| compound | symmetry | case | theory | remark | result |
|---|---|---|---|---|---|
| gas-phase reaction ZrH → Zr + H | - | - | a collision-limit estimate on ωB97M-V//PBE0-D3(BJ) | not checked against measurements; spin-orbit coupling is treated only roughly; a ground state's spin is unsure | upper bound on log10(k∞/s⁻¹) at 200 °C -12.5; upper bound on log10(k∞/s⁻¹) at 300 °C -7.8; upper bound on log10(k∞/s⁻¹) at 400 °C -4.4 |
| CH3CHNHCH3* on Ru(0001) | - | - | rev-vdW-DF2 | - | adsorbate net charge from Bader charge analysis -0.14 e; ΔΦ (after minus before adsorption) at one adsorbate per 1.02 nm² -1.05 eV; wavenumber of the stiffest harmonic adsorbate mode 3307 cm^-1 |
| InGaZnO4 | #10 | Si replacing Ga next to an O-site vacancy, Ga and Zn ordered in rows, charge +1, C1 but nearly Cs symmetry, local vibrational mode: the 2nd highest of 4, mainly a stretch of O-Si | HSE06 at r²SCAN's lattice | its lab check passed, but had no case like this | harmonic vibrational wavenumber 880 cm^-1 |
| monoclinic Ga2O3 | - | Sb replacing Ga, at the 4i position with 6 O nearest neighbours at 2.00 Å on average | r²SCAN | this charge state isn't settled | antimony Bader net charge at a total defect charge of +2 3.11 e; antimony Bader net charge at a total defect charge of 0 2.07 e |
| a-Si3N4 with an areal density of 4.3 per nm² for NH2 and 4.3 per nm² for NH | - | reaction [C2H3O2]* + HfCp(NMe2)3 → NMe2* + [C2H3O2]Hf(C5H5)(NMe2)2 (HfCp(NMe2)3 = (cyclopentadienyl)tris(dimethylamido)hafnium) at a full inhibitor layer of acetic acid (bound by AcOH + NH2* → C2H3O2* + NH3; 4.3 per nm²), less one molecule per cell,, simulation cell cross-section 1.16 nm² | r²SCAN+rVV10 | not checked against measurements; its edge-sharing tetrahedra may be unusually reactive; one patch of a glass that a learned potential made; the separated products may be too high; the slab has a lower form | reaction energy including product desorption, relative to the separated reactants -0.90 eV |
| amorphous SiO2 with 4.1 OH per 100 Å² of surface | - | reaction O-H* + SiHCl3 → O-SiHCl2* + HCl, A = 1.45 nm², P = 10 Pa | transition-state theory on HSE06-D3(BJ)//r²SCAN+rVV10 | r2SCAN+rVV10 missed its lab check on sticking probabilities; one patch of a glass that a learned potential made; the adsorbed and transition states count from slightly different forms of the surface; the reference surface relaxed to a lower form; the slab has a lower form | log10 of the net rate per site in s⁻¹ at 150 °C, for this reaction in the absence of competing ones -3.6; log10 of the net rate per site in s⁻¹ at 250 °C, for this reaction in the absence of competing ones -3.3; log10 of the net rate per site in s⁻¹ at 350 °C, for this reaction in the absence of competing ones -3.0; log10 of the net rate per site in s⁻¹ at 450 °C, for this reaction in the absence of competing ones -2.8 |
| Si2H6(a) → SiH3SiH2(a) + H(a) on the Rh(111) surface with a preadsorbed silicon density of 9.9 atoms/nm² | - | cell cross-section 1.01 nm^2 | rev-vdW-DF2 | - | Si-H bond length in the transition state (breaking bond) 1.66 angstrom; magnitude of the imaginary vibrational wavenumber at the saddle point, slab kept rigid 217 cm^-1; Q_ads^TS (Bader, net) -0.13 e; ZPE correction to the forward barrier -0.08 eV |
| HfO2:Ni (Pca2₁, 6.25% cation-site substitution, 3.12% of O sites vacant for charge balance) | - | zero stress, single Hf30Ni2O62 SQS cell, homogeneous polarization switching with polar and spacer layers interchanged | r²SCAN+rVV10 | not checked against measurements; another path to the same state is lower | energy barrier for polarization reversal 115.1 meV per formula unit |